First-principles data

Within PBEsol, a single Bi adatom at a close-packed step of Cu(100) (remark: the same calculation in r2SCAN+rVV10 missed its lab check on barriers) is found to have an Ea for hopping on the upper terrace of 0.549 eV, an Ea for hopping along the step foot of 0.238 eV, an energy barrier for an adatom at the upper step edge to hop down to the lower terrace of 1.075 eV, an EES (hopping), descent saddle relative to terrace saddle of 0.482 eV, an energy barrier for an adatom at the upper step edge to descend by exchange with a step-edge atom of 0.600 eV and an additional step-edge barrier for exchange descent, taken as descent saddle energy minus terrace saddle energy of 0.007 eV.

Within r2SCAN, a Ga atom (bonded to 5 O; 2.21 Å from the defect) at an O vacancy holding one H (charge +1; as H on metal; the missing O was bonded to 3 Ga; nearest metals Ga at 1.7 Å, Ga at 2.1 Å, Ga at 2.2 Å, Ga at 3.4 Å and Ga at 3.6 Å) in amorphous indium-gallium oxide (1:5 In:Ga) (remark: not checked against measurements; a learned potential made the glass; the structure isn't a minimum in HSE06; without the cell's charged background, about 0.2 eV higher per unit of positive charge; with the core hole its sign may differ) is found to have a Ga 1s XPS binding energy shift (initial-state approximation) referenced to the mean of all Ga sites in the defect-free film of 0.43 eV and an initial-state ΔBE(Ga 1s) vs. the same atom without the defect of 0.25 eV.

Fe on the Si site in 3C-SiC (space group F-43m) (3C polytype, charge +2, spin 1, about Td symmetry, nucleus: C with 4 Si at 1.88 to 1.90 Å, 4.74 Å from the atom with the most spin, mean of 12 alike) was studied in DD-PBE0 on HSE06 geometries (remark: may be spin-contaminated), where its isotropic ¹³C hyperfine coupling constant equals 0.49 MHz, its dipolar part of the ¹³C hyperfine interaction, (A∥ − A_iso)/2 equals -0.50 MHz and its Voronoi atomic spin population ρ equals -0.012 electrons.

Within rev-vdW-DF2//r²SCAN+rVV10, the etch step CHF3(g) → CF2 (near the surface, with no covalent bond to it) + F (on 1 Ti) + H (on 1 O), with the surface's Ti-O parted (CHF3 breaking its C-F bond) on bare anatase TiO2(001) (1.28 nm² cell) (remark: not checked against measurements; a higher saddle may lie on the way; other bonds change too; the saddle covers only a later part of the step; the surface is metastable, as it has a lower form) is found to have an activation energy Ea, referenced to the adsorbed state of 0.59 eV, an energy of the transition state relative to the isolated reactants of 0.21 eV and a highest overall barrier between any state and a later state on the energy profile of 0.59 eV.

Al on the Ga site paired with Al on the Ga site in β-Ga2O3 (space group C2/m) (charge 0, on the Ga site with 6 O at 1.94 to 2.08 Å, atom: Al with 6 O at 1.88 to 2.01 Å, part of the defect) was studied in HSE06 ΔSCF on r²SCAN geometries (remark: such values missed their lab check, which had only other elements), where its Al 2p core-level binding energy shift relative to substitutional Al on the Ga site in charge state 0 equals 0.02 eV.

layered hexagonal (held flat) Al0.75Sc0.25N with Mg on 8.33% of the cation sites and Si on 8.33% of the cation sites (stress-free, one quasi-random Al28Sc12Si4Mg4N48 cell) was studied in r²SCAN+rVV10, where its CN_eff(Mg) equals 4.8, its average bond distance of Mg to its bonded neighbors equals 2.095 Å, its CN_eff(N) equals 4.4 and its average bond distance of N to its bonded neighbors equals 1.984 Å.

Within harmonic transition-state theory on RPBE//rev-vdW-DF2, the surface reaction Si2H6(a) → 2 SiH3(a) on Si-terminated NiSi2 (111) precovered with 15.6 Si per square nanometre (slab area 1.15 × 10⁻¹⁴ cm² per cell) (remark: the reactant is unbound in this method, so this means little) is found to have a log₁₀ of the forward rate constant kf (s⁻¹) at 200 °C of -1.8, a log₁₀ of the forward rate constant kf (s⁻¹) at 300 °C of 0.5 and a log₁₀ of the forward rate constant kf (s⁻¹) at 400 °C of 2.2.

Within transition-state theory with Eckart tunneling on PW6B95-D3(BJ)//ωB97X-D3(BJ), the homogeneous gas-phase ligand exchange Sn(N(CH3)2)4 + SiH2Cl2 → Sn(N(CH3)2)3Cl + SiH2ClN(CH3)2 (remark: not checked against measurements; part of the path wasn't followed, so the barrier may be higher; a lower saddle may exist; overstated, as the saddle lies below the reactants) is found to have a log10 of the high-pressure-limit rate constant (cm³ molecule⁻¹ s⁻¹) at 100 °C of -15.2, a log10 of the high-pressure-limit rate constant (cm³ molecule⁻¹ s⁻¹) at 200 °C of -15.3, a log10 of the high-pressure-limit rate constant (cm³ molecule⁻¹ s⁻¹) at 300 °C of -15.4 and a log10 of the high-pressure-limit rate constant (cm³ molecule⁻¹ s⁻¹) at 400 °C of -15.4.

An O atom (neighbours Zn at 1.91 Å (which has 4 O), In at 2.07 Å (5 O), In at 2.15 Å (4 O); 3.46 Å from the defect) at an O vacancy (charge 0; the missing O was bonded to 3 In and 1 Zn; nearest metals In at 1.9 Å, In at 2.2 Å, Zn at 2.5 Å, In at 2.6 Å and Ga at 3.2 Å) in a-In–Ga–Zn–O with cation ratio In:Ga:Zn = 4:1:1 (broadening width 1 eV, energies corrected to reproduce the experimental peak in ZnO) was studied in r²SCAN with a full core hole (remark: such values missed their lab check; a learned potential made the glass), where its leading-edge position of the O K-edge XAS at σ_abs = 0.25 Mb equals 531.00 eV, its O K-edge XAS centroid (528–548 eV) equals 538.24 eV, its O K-edge XAS peak position (1st of 3 peaks) equals 534.3 eV, its E_peak (O K-edge XAS, 2nd of 3 peaks) equals 536.5 eV and its O K-edge absorption peak energy (3rd of 3 peaks) equals 539.8 eV.

SiCl3F on the Ni/Si-terminated NiSi(010) surface (b < a < c setting) was studied in rev-vdW-DF2, where its ΔZPE of adsorption equals 0.02 eV, its net Bader charge of the adsorbate equals -0.05 e, its Δφ on adsorption at 1.16 nm² per adsorbate equals -0.02 eV and its maximum harmonic vibrational wavenumber of the adsorbate equals 899 cm-1.

Within r²SCAN ΔSCF on r²SCAN+rVV10 geometries, a C atom (in C5H2F6O2; bonded to H and 2 C) of reacted hexafluoroacetylacetone (enol) (inserted into a surface Si-Si bond) on Si(100)-(2×1):H,NH2 with one of each on every dimer and all NH2 along the same edge of the row (surface coverage 0.85 nm⁻²) (remark: its lab check passed, but had no case like this; other products may be lower) is found to have a C 1s core ionization energy (relative to the vacuum level of the surface with no adsorbate, calibrated using one experimental peak) of 289.11 eV.

An ordered monolayer of the carboxylic acid C5H10O2 (R-COOH → RCOO* + H*, R = butyl, H* on a surface anion) on alpha-phase Al2O3 with a clean exposed (1-102) plane (coverage 2.74 molecules nm⁻², 2 per surface cell) was studied in rev-vdW-DF2 (remark: this kind of calculation missed its lab check; such changes were mostly too negative), where its coating-induced vacuum level shift without band bending equals -1.05 eV.

Na on Zn's site in MgZnO2 (space group Pmc21) (an ordered alloy) was studied in HSE06 (remark: a charge may not be stable; the host's gap may be too narrow; not checked against measurements), where its (+/0) donor level above the valence band equals 0.08 eV and its (+/0) donor level below the conduction band equals 3.78 eV.

1.56 at.% Be-substituted Si (Fd-3m, impurity density 7.7×10²⁰ cm⁻³) (periodically repeated neutral dopants, lattice constants fixed at the undoped r2SCAN values, no SOC) was studied in HSE06 on r²SCAN geometries (remark: this method missed its lab check), where its m*h,opt equals 0.401 mₑ and its unscreened plasma frequency equals 2.31 eV.

Within ωB97X-D3(BJ), a gas-phase ligand-exchange intermediate (reactants Ta(CH3O)5 + AlCl3, products Ta(CH3O)4Cl + Al(CH3O)Cl2) (singlet state, old and new bonds both present) is found to have an entropy difference ΔS vs. free reactants (298 K, 1 bar) of -189.4 J/(mol K) and a Hirshfeld group charge Q of the atoms originating from the first reactant of 0.16 e.

Within r²SCAN+rVV10, the P interstitial in MgZnSe2 (space group P-4m2) (chemically ordered alloy) (remark: the guest may have taken a host atom's site) is found to have a QTAIM charge of the P atom with the defect in the +3 charge state of 0.36 e.